sodium hexafluoroplatinate(IV) (Na2PtF6) (P321) | r2SCAN meta-GGA | phonon free energy at 50 K 51 meV per atom | phonon free energy at 100 K 48 meV per atom | phonon free energy at 200 K 33 meV per atom | phonon free energy at 298 K 10 meV per atom | phonon free energy at 600 K -100 meV per atom | phonon free energy at 1000 K -303 meV per atom
Ag2F5 (P-1) | r2SCAN meta-GGA | phonon free energy at 50 K 45 meV per atom | phonon free energy at 100 K 41 meV per atom | phonon free energy at 200 K 25 meV per atom | phonon free energy at 298 K -1 meV per atom | phonon free energy at 600 K -120 meV per atom | phonon free energy at 1000 K -335 meV per atom
Nb2PdSe2S4 (C2/m) | r2SCAN+rVV10 | phonon free energy at 50 K 40 meV per atom | phonon free energy at 100 K 38 meV per atom | phonon free energy at 200 K 23 meV per atom | phonon free energy at 298 K -2 meV per atom | phonon free energy at 600 K -118 meV per atom | phonon free energy at 1000 K -332 meV per atom
Ca3Al2(SeO3)6 (R-3c) | r2SCAN meta-GGA | phonon free energy at 50 K 71 meV per atom | phonon free energy at 100 K 70 meV per atom | phonon free energy at 200 K 61 meV per atom | phonon free energy at 298 K 44 meV per atom | phonon free energy at 600 K -40 meV per atom | phonon free energy at 1000 K -207 meV per atom
BaLa2Ta2N6 (I4/mmm) | r2SCAN meta-GGA | phonon free energy at 50 K 56 meV per atom | phonon free energy at 100 K 53 meV per atom | phonon free energy at 200 K 39 meV per atom | phonon free energy at 298 K 17 meV per atom | phonon free energy at 600 K -89 meV per atom | phonon free energy at 1000 K -286 meV per atom
orthorhombic dicalcium stannide | r2SCAN meta-GGA | phonon free energy at 50 K 23 meV per atom | phonon free energy at 100 K 18 meV per atom | phonon free energy at 200 K -7 meV per atom | phonon free energy at 298 K -42 meV per atom | phonon free energy at 600 K -196 meV per atom | phonon free energy at 1000 K -459 meV per atom
FeIn(AsO4)2 (I-4m2) | r2SCAN+U | phonon free energy at 50 K 73 meV per atom | phonon free energy at 100 K 71 meV per atom | phonon free energy at 200 K 62 meV per atom | phonon free energy at 298 K 46 meV per atom | phonon free energy at 600 K -40 meV per atom | phonon free energy at 1000 K -207 meV per atom
Ba3LaInO6 (R-3c) | r2SCAN meta-GGA | phonon free energy at 50 K 41 meV per atom | phonon free energy at 100 K 38 meV per atom | phonon free energy at 200 K 22 meV per atom | phonon free energy at 298 K -4 meV per atom | phonon free energy at 600 K -123 meV per atom | phonon free energy at 1000 K -340 meV per atom
TaNiS5 (Cmcm) | r2SCAN+rVV10 | phonon free energy at 50 K 44 meV per atom | phonon free energy at 100 K 42 meV per atom | phonon free energy at 200 K 30 meV per atom | phonon free energy at 298 K 8 meV per atom | phonon free energy at 600 K -100 meV per atom | phonon free energy at 1000 K -301 meV per atom
Nb3Cl8 (P-3m1) | r2SCAN+rVV10 | phonon free energy at 50 K 40 meV per atom | phonon free energy at 100 K 38 meV per atom | phonon free energy at 200 K 24 meV per atom | phonon free energy at 298 K 0.0 meV per atom | phonon free energy at 600 K -115 meV per atom | phonon free energy at 1000 K -326 meV per atom
NaTl2CrF6 (Fm-3m) | r2SCAN+U | phonon free energy at 50 K 40 meV per atom | phonon free energy at 100 K 35 meV per atom | phonon free energy at 200 K 16 meV per atom | phonon free energy at 298 K -14 meV per atom | phonon free energy at 600 K -144 meV per atom | phonon free energy at 1000 K -375 meV per atom
potassium silver trifluoride (KAgF3) (Pnma) | r2SCAN meta-GGA | phonon free energy at 50 K 34 meV per atom | phonon free energy at 100 K 30 meV per atom | phonon free energy at 200 K 11 meV per atom | phonon free energy at 298 K -19 meV per atom | phonon free energy at 600 K -151 meV per atom | phonon free energy at 1000 K -386 meV per atom
Rb2CuBr3 (Pnma) | r2SCAN+rVV10 | phonon free energy at 50 K 14 meV per atom | phonon free energy at 100 K 6 meV per atom | phonon free energy at 200 K -28 meV per atom | phonon free energy at 298 K -73 meV per atom | phonon free energy at 600 K -256 meV per atom | phonon free energy at 1000 K -559 meV per atom
LiDyP4O12 (C2/c) | r2SCAN meta-GGA | phonon free energy at 50 K 98 meV per atom | phonon free energy at 100 K 97 meV per atom | phonon free energy at 200 K 90 meV per atom | phonon free energy at 298 K 77 meV per atom | phonon free energy at 600 K 8 meV per atom | phonon free energy at 1000 K -135 meV per atom
CdZnO2 (P3m1) | r2SCAN meta-GGA | phonon free energy at 50 K 52 meV per atom | phonon free energy at 100 K 49 meV per atom | phonon free energy at 200 K 34 meV per atom | phonon free energy at 298 K 12 meV per atom | phonon free energy at 600 K -97 meV per atom | phonon free energy at 1000 K -298 meV per atom
AuSn (P21/m) | r2SCAN meta-GGA | phonon free energy at 50 K 13 meV per atom | phonon free energy at 100 K 3 meV per atom | phonon free energy at 200 K -33 meV per atom | phonon free energy at 298 K -80 meV per atom | phonon free energy at 600 K -271 meV per atom | phonon free energy at 1000 K -584 meV per atom